HSE06 on r2SCAN geometries run on amorphous In-Zn oxide (In:Zn = 5:1), O atom (bonded to 3 In; 2.11 Å from the defect) at interstitial H (charge +1; as a hydroxyl; nearest metals In at 2.5 Å, In at 2.6 Å, In at 2.7 Å, In at 2.8 Å and In at 3.2 Å) (remark: such values missed their lab check; a learned potential made the glass; the sign means little, as η is near 1) finished: ¹⁷O quadrupolar coupling constant C_Q = 2.74 MHz
LAK on r2SCAN geometries run on amorphous Ga2O3, O atom (bonded to 3 Ga; to 4 Ga without the defect; 2.35 Å from the defect) at an O vacancy (charge 0; the missing O was bonded to 4 Ga; nearest metals Ga at 2.0 Å, Ga at 2.1 Å, Ga at 2.3 Å, Ga at 2.3 Å and Ga at 3.1 Å) (remark: such values missed their lab check; a learned potential made the glass) finished: ¹⁷O quadrupolar coupling constant C_Q = 4.29 MHz
r2SCAN+rVV10 run on α-cristobalite SiO₂(101) surface with 4.9 single silanol groups per nm², band of the bend of OH bonded to Si (mixed with the Si-O stretch of OH bonded to Si; motion of the slab's own bonds; one mode per cell) at the reacting site before the step O-H* + Hf(NEt2)4 → O-Hf(NEt2)3* + HNEt2, 1.6 nm² cell (remark: such values missed their lab check in r2SCAN+rVV10) finished: harmonic vibrational wavenumber ν̃ = 983 cm-1
r2SCAN run on amorphous In-Zn oxide (In:Zn = 1:3), Zn atom (neighbours O at 1.94, 1.97 and 2.20 Å; H at 1.61 Å; nearest metal Zn at 2.76 Å; 1.61 Å from the defect) at interstitial H (charge -1; as H on metal; nearest metals Zn at 1.6 Å, In at 1.9 Å, Zn at 2.7 Å, Zn at 3.0 Å and Zn at 3.1 Å) (remark: not checked against measurements; a learned potential made the glass; usually not the lowest form at this charge; without the cell's charged background, about 0.2 eV higher per unit of positive charge; with the core hole its sign may differ) finished: initial-state contribution to the Zn 1s binding energy shift from the average over Zn atoms in the defect-free film = 0.67 eV, ΔEB(Zn 1s, initial state) with respect to the same site in the defect-free cell = 0.35 eV